{"formula": "wurtzite GaSb", "sg": "P63mc", "case": "(10-10) surface, 11.2 Å film", "measured": "GaSb (F-43m): ionisation energy = 4.8 eV (photoemission threshold)", "xc": "DFT-LDA", "ionization potential [eV]": 4.59}
{"formula": "Al₂PAs", "sg": "R3m", "case": "(112̄0) surface, 9.9 Å film", "xc": "GGA-PBE", "ionization potential [eV]": 5.48}
{"formula": "cadmium chloride", "sg": "R3̄m", "case": "sheet, 1 layer", "xc": "PBEsol+D3(BJ)", "ionization potential [eV]": 7.94}
{"formula": "InAl₃AsBi₃", "sg": "Cm", "case": "(010) surface, 8.9 Å film", "xc": "HSE", "ionization potential [eV]": 4.81}
{"formula": "HgCd₂S₂Se", "sg": "P3m1", "case": "(112̄0) surface, 6.3 Å film", "xc": "GGA-PBEsol", "ionization potential [eV]": 5.67}
{"formula": "magnesium metavanadate", "sg": "C2/m", "case": "(110) surface, 9.8 Å film", "xc": "LAK", "ionization potential [eV]": 7.82}
{"formula": "GaBP₂", "sg": "P4̄m2", "case": "(100) surface, 15.8 Å film", "xc": "GGA-PBE", "ionization potential [eV]": 4.72}
{"formula": "LiSbSe2", "case": "sheet", "xc": "PBE+D3(BJ)", "ionization potential [eV]": 4.55}